First-principles data

formula; symmetry; theory; result
Pb5CdS6; C2/m; DFT-PBEsol; "G_VRH 28.23 GPa; Hill-averaged Young's modulus 73.30 GPa; Hill-averaged Poisson ratio 0.298; speed of sound (longitudinal, polycrystalline) 3.617 km/s; transverse acoustic velocity v_T in polycrystalline form 1.939 km/s"
MnCr₅; Cmmm; PET-OMat-S (machine-learned potential); "G_VRH 113.3 GPa; Hill-averaged Young's modulus 281.4 GPa; Hill-averaged Poisson ratio 0.241; speed of sound (longitudinal, polycrystalline) 6.618 km/s; transverse acoustic velocity v_T in polycrystalline form 3.864 km/s; Debye temperature from elastic constants 565.5 K"
Ru₈Si₃Ge₉; P1; PET-MAD-S 1.6 (machine-learned potential); "G_VRH 85.44 GPa; Hill-averaged Young's modulus 218.0 GPa; ω_max(Γ) of the simulation cell 404.5 cm-1; Hill-averaged Poisson ratio 0.276; speed of sound (longitudinal, polycrystalline) 5.667 km/s; transverse acoustic velocity v_T in polycrystalline form 3.152 km/s"
TaTi3Mo2; P4/mmm; EAM (force field); "G_VRH 65.27 GPa; Hill-averaged Young's modulus 172.6 GPa; C11 234.4 GPa; C12 138.8 GPa; C13 135.2 GPa; C33 182.5 GPa"